Computed values

| Compound | Symmetry | System | Theory | Remark | Result |
|---|---|---|---|---|---|
| In2GaAs3 | - | slab model of the (11-20) surface, about 11 Å thick ({110} on the underlying cubic axes), with Sb for the outermost As | optB86b-vdW | - | ionisation energy 4.8 eV |
| ilmenite-type MgSnO3 | R-3 | (11-20) surface, 5.3 Å film | DFT (LDA) | - | E_vac − E_CBM 5.2 eV |
| ZrGeO4 (zirconium germanate) | No. 65 | (010) face, 13.5 Å film | DFT (r2SCAN) | - | E_vac − E_CBM 5.8 eV |
| ZrTiSi2 | P21/m | - | DFT (r2SCAN) | - | average DOS within approximately ±0.2 eV of the Fermi level 0.274 states/eV per atom |
| Ag (elemental silver) | No. 225 | (111) face, 9.6 Å film | DFT (LDA) | - | average DOS within approximately ±0.2 eV of the Fermi level 0.289 states/eV per atom |
| SnPb5S4Se2 | No. 65 | - | DFT-PBE | - | mixing enthalpy with respect to I4/mmm Pb3S2Se and I4/mmm Sn3S2Se -1.061 meV/atom |
| GeSi7 | P-4m2 | B substituting for Si (site 4 of 4), under -3% of biaxial strain in the (001) plane, 1 in 28 | DFT-PBE | - | substitution energy E_sub 0.4 eV |
| HfTi2VO8 | No. 8 | - | DFT (r2SCAN) | doubtful | mh* (harmonic average over directions) 5.623 mₑ |
| Co2SbAsS2 | P21 | - | PW91 | doubtful: it includes the strain energy of another functional's geometry | ΔEf -0.4 eV atom⁻¹ |
| AlInP2 | P-4m2 | - | r2SCAN+rVV10 | doubtful: it includes the strain energy of another functional's geometry | mixing enthalpy with respect to F-43m InP and F-43m AlP 12.78 meV/atom |
| InGa5P5As | No. 156 | Ti_Ga center (site 4 of 5), 20% Ti | DFT-PBE | - | calculated gap between the highest occupied and lowest unoccupied levels 0.000 eV |
| rock-salt lithium iodide(110) | - | 4.3 Å film | DFT-PBE | - | average nearest-neighbor distance 2.691 Å; z_max − z_min of the slab's atomic positions 2.467 Å; minimum atomic pair distance r_min 2.691 Å |
| W2HfSnS8 | No. 25 | - | PET-OMat-S (machine-learned potential) | doubtful: it includes the strain energy of another functional's geometry | mixing enthalpy with respect to Pmma WSnS4 and Pmma WHfS4 0.304 meV/atom |
| NiAg3Al6 | P-3m1 | - | DFT (r2SCAN) | - | average DOS within approximately ±0.4 eV of the Fermi level 0.247 states/eV per atom; mixing enthalpy with respect to P-3m1 Ag2Al3 and P-3m1 Ni2Al3 15.38 meV/atom |
| Pb3SSeTe | P3m1 | (11-20) surface, 8.7 Å film | DFT-PBEsol | - | ionisation energy 4.8 eV |
| ordered Sn1.5Ge1.5H | - | 2D sheet, with Br for the outermost H | DFT (LDA) | - | work function Φ 5.7 eV |